First-principles data

At the WC level, a neutral native Rb interstitial in Rb<sub>2</sub>NiBr<sub>4</sub>Cl<sub>2</sub> (#139) (36-atom cell, from the pure elements) (remark: doubtful: it includes the strain energy of another functional's geometry) shows a ΔE<sub>f</sub> of -2.4 eV.
According to HSE06, a neutral S-site vacancy (site 1 of 3) in PbSn<sub>2</sub>S<sub>3</sub> (#2) (36-atom cell, from the pure elements) (remark: doubtful: it includes the strain energy of another functional's geometry) has a ΔE<sub>f</sub> of 2.0 eV.
At the PET-MAD-S 1.6 (machine-learned potential) level, a neutral Si-site vacancy (next to 2 Co, 4 Hf and 3 Zr) in Hf<sub>2</sub>ZrCo<sub>2</sub>Si<sub>3</sub> (#63) (48-atom cell, from the pure elements) shows a ΔE<sub>f</sub> of 3.7 eV.
At the r2SCAN+D4 level, a neutral S-site vacancy (site 8 of 8) in Mg<sub>2</sub>HgZn<sub>5</sub>S<sub>8</sub> (#156) (64-atom cell, from the pure elements) shows a ΔE<sub>f</sub> of 4.4 eV.
At the PBEsol level, neutral H in an interstitial position in LaCu<sub>3</sub>Ga<sub>4</sub> (#123) (32-atom cell, from the pure elements) shows a ΔE<sub>f</sub> of -0.3 eV.
According to MACE-MPA-0 (machine-learned potential), a neutral Zn vacancy in Rh3Zn (I4/mmm) (32-atom cell, Zn-rich) has a ΔE<sub>f</sub> of 2.2 eV.
At the PBEsol level, a neutral S-site vacancy (site 2 of 2) in ordered CdS<sub>0.4</sub>Se<sub>0.6</sub> (#8) (30-atom cell, from the pure elements) shows a ΔE<sub>f</sub> of 2.8 eV.
At the PBEsol level, a neutral Co-site vacancy (site 4 of 4) in TiWCo<sub>8</sub>Al<sub>2</sub> (#156) (36-atom cell, from the pure elements) shows a ΔE<sub>f</sub> of 1.4 eV.
At the SevenNet-0 (machine-learned potential) level, a neutral Te-site vacancy (site 7 of 8) in V<sub>2</sub>WMoTe<sub>8</sub> (#156) (48-atom cell, from the pure elements) (remark: doubtful: it includes the strain energy of another functional's geometry) shows a ΔE<sub>f</sub> of 0.7 eV.
At the LAK level, a neutral Sn-site vacancy (site 1 of 3) in CdSnO<sub>2</sub> (#1) (24-atom cell, from the pure elements) (remark: doubtful: it includes the strain energy of another functional's geometry) shows a ΔE<sub>f</sub> of 5.9 eV.
At the PET-OMat-S (machine-learned potential) level, a neutral In-site vacancy (site 4 of 7) in In<sub>7</sub>GaSe<sub>6</sub>S<sub>2</sub> (#1) (32-atom cell, from the pure elements) (remark: doubtful: it includes the strain energy of another functional's geometry) shows a ΔE<sub>f</sub> of 1.9 eV.
According to r2SCAN, neutral H in an interstitial position in Y<sub>2</sub>Sc<sub>4</sub>Ge<sub>3</sub>O<sub>2</sub> (#139) (33-atom cell, from the pure elements) has a ΔE<sub>f</sub> of -0.5 eV.
At the HSE06 level, a neutral Sc-site vacancy in ScNi<sub>2</sub>Au (#123) (32-atom cell, from the pure elements) (remark: doubtful: it includes the strain energy of another functional's geometry) shows a ΔE<sub>f</sub> of 3.5 eV.
At the SevenNet-l3i5+D3(BJ) (machine-learned potential) level, a neutral As-site vacancy (site 4 of 5) in Al<sub>7</sub>P<sub>2</sub>As<sub>5</sub> (#8) (42-atom cell, from the pure elements) shows a ΔE<sub>f</sub> of 3.5 eV.
According to PBEsol, a neutral Pt-site vacancy in NbCo<sub>4</sub>Pt (#216) (24-atom cell, from the pure elements) has a ΔE<sub>f</sub> of 3.3 eV.
According to BEEF-vdW, a neutral Rb vacancy in RbHg2F5 (Immm) (32-atom cell, from the pure elements) (remark: doubtful: it includes the strain energy of another functional's geometry) has a ΔE<sub>f</sub> of 5.8 eV.